* c-diindium trioxide, Ta_In defect, on the 24d site with 6 O neighbours at a mean 2.19 Å, with the pure elements as reservoirs: HSE (remark: a hybrid suits this metal reservoir poorly; not checked against measurements) formation energy with the Fermi level at midgap -6.50 eV, most stable charge state with the Fermi level at midgap 2 e, formation energy (charge +2, Fermi level at VBM) -9.11 eV
* bulk solid HfF₄ (space group C2/c), etch reaction HfF4(s) + 3 H(Me2amd)(g) → HfF(Me2amd)3(g) + 3 HF(g) (Me2amd = N,N'-dimethylacetamidinate): RPBE//r2SCAN+rVV10 (remark: only r2SCAN+rVV10 has a lab check's verdict) overall reaction energy per atom removed 2.87 eV
* Mo(110), with half a layer of O in threefold hollows (2×1), etch step HF(g) → F (on 2 Mo) + H (on 1 O) (HF splitting its H-F bond, starting over Mo and O), 1.12 nm² cell: rev-vdW-DF2//r2SCAN+rVV10 (remark: not checked against measurements) E(TS) − E(adsorbed state) 0.03 eV, ETS − E_separated reactants -0.36 eV, reverse activation barrier, Ea,rev 0.47 eV
* Ga substituting for one W atom at a depth of 4.6 Å in W(100): BEEF-vdW on rescaled rev-vdW-DF2 geometries (remark: the same calculation in rev-vdW-DF2 missed its lab check on pure metals) ΔE_sub (Ga from GaH₃(g) − 3/2 H₂(g), W to W(s)) -0.21 eV
* Cu (space group Fm-3m), Mg-F pair (Mg on Cu's site and F on Cu's site), 108-site supercell, 4.04 Å apart, on lattice sites 3.57 Å apart, sharing no host neighbours: RPBE on rescaled r2SCAN geometries (remark: the same calculation in r2SCAN missed its lab check on indium's pairs in Cu and Ag) binding energy Eb (positive values indicate an attractive interaction) -0.039 eV
* short-circuited LaNiO₃(001)/ZrO₂(001)/LaNiO₃(001) capacitor with a polar Pca2_1 film and NiO₂-terminated electrodes, 8 cation planes thick, cubic perovskite LaNiO3 strained to fit the film, abrupt single-domain model, polarization counted from cubic fluorite, at the interface that the polarization points toward: r2SCAN+rVV10 (remark: not checked against measurements; the electrode is strained by up to 5.7%; an electrode reconstructed) N_contacts/A for O(film)–Ni(electrode) 7.5 per nm², shortest contact distance between film O and electrode Ni atoms 1.86 Å, average length of interfacial contacts between O atoms of the film and Ni atoms of the electrode 1.86 Å, N_contacts/A for Zr(film)–O(electrode) 22.5 per nm², shortest contact distance between film Zr and electrode O atoms 2.29 Å, average length of interfacial contacts between Zr atoms of the film and O atoms of the electrode 2.36 Å
* gaseous TiCl3(NH3)⁺, singlet, cation of: amminetrichlorotitanium: ωB97X-D3(BJ) zero-point energy EZP 1.197 eV, lowest harmonic vibrational wavenumber 104 cm-1, ω_max (harmonic) 3534 cm-1
* wurtzite zinc monoxide (space group P6₃mc), In_Zn defect, charge +1, no free-carrier scattering, 1e20 defects/cm³, 300 K, relaxation-time approximation: HSE06 (partly with r2SCAN force constants) + T-matrix and Boltzmann transport (remark: the same calculation in r2SCAN missed its lab check on dopants that give free carriers; the defect's scattering is probably a little low) frequency at which the cumulative κL reaches 50% of its total 1.9 THz, mean free path below which phonons carry 50% of the heat 160 nm
* I⁺ fragment ion production via e⁻ + SiI₃ → SiI₂ + I⁺ + 2e⁻ in the gas phase: ωB97M-V//ωB97X-D3(BJ) (remark: not checked against measurements) 0 K thermochemical threshold energy 11.71 eV
* one iridium atom on free-standing monolayer 1H-WSe₂ with oxygen in place of one selenium of the upper face: rev-vdW-DF2 on r2SCAN+rVV10 geometries (remark: the same calculation in r2SCAN+rVV10 missed its lab check) E_ads at the most favorable site, referenced to the isolated atom, positive for binding 3.23 eV, energy at the global minimum site vs. adatom on the pristine sheet -0.40 eV
* reaction Rh(EtCp)(cod)(g) + 9/4 (CH3)3CNH2(g) → Rh(s) + 87/8 C2H4(g) + 9/4 HCN(g), cod: 1,5-cyclooctadiene: r2SCAN+rVV10//rev-vdW-DF2 (remark: this method missed its lab check, putting depositions too far uphill) reaction energy from total electronic energies 13.07 eV, ΔG_rxn (200 °C, each gas at 1 bar) 3.99 eV, ΔG_rxn (300 °C, each gas at 1 bar) 2.31 eV, ΔG_rxn (400 °C, each gas at 1 bar) 0.65 eV
* CuAu-ordered Ga0.5Al0.5As, Bi replacing Al, atomically ordered alloy: DD-RSH-CAM nearest-neighbor Bi-As distance (charge state +2) 2.66 Å, Bi off-site displacement, q = +2 0.02 Å
* the 180° domain wall on (11-20) in wurtzite Al0.833Sc0.083Y0.083N, the armchair inversion boundary, one random arrangement of 240 sites: r2SCAN+rVV10 avg. Al bond length, mid-domain 1.907 Å, avg. Sc bond length, mid-domain 2.063 Å, avg. Y bond length, mid-domain 2.218 Å, mean Al bond length at the domain wall 1.901 Å, mean Sc bond length at the domain wall 2.053 Å, mean Y bond length at the domain wall 2.258 Å
* amorphous oxide of In and Zn in the atomic ratio 1:3, O atom (bonded to 2 In and 2 Zn; 3.78 Å from the defect) at an O vacancy (charge 0; the missing O was bonded to 1 In and 3 Zn; nearest metals In at 1.7 Å, Zn at 1.8 Å, Zn at 1.9 Å, Zn at 2.3 Å and Zn at 3.4 Å): r²SCAN (remark: not checked against measurements; a learned potential made the glass; with the core hole its sign may differ) initial-state O 1s core-level binding energy shift relative to the O average in the defect-free film -0.11 eV, initial-state ΔBE(O 1s) vs. the same atom without the defect -0.08 eV
* amorphous Al2O3 with 7.2 OH per nm², Cl atom (bonded to Si; accepting an H bond from O; one of 2 alike) of intact adsorbed Si(nPr)Cl3, coverage 0.90 per nm²: r2SCAN ΔSCF on r2SCAN+rVV10 geometries (remark: not checked against measurements; one small patch, and a learned potential made the glass; the surface is metastable, as it has a lower form; at best metastable, as a reacted form is lower; a bond of the surface opens) core-level Cl 2p3/2 binding-energy shift (relative to Cl bonded to Si in gaseous Si(nPr)Cl3) -2.61 eV, initial-state part of the Cl 2p3/2 shift (relative to Cl bonded to Si in gaseous Si(nPr)Cl3) -1.28 eV, final-state (screening) part of the Cl 2p3/2 shift (relative to Cl bonded to Si in gaseous Si(nPr)Cl3) -1.33 eV
* gaseous BEt2, name: diethylboron: ωB97M-V without VV10//ωB97X-D3(BJ) μ 1.12 D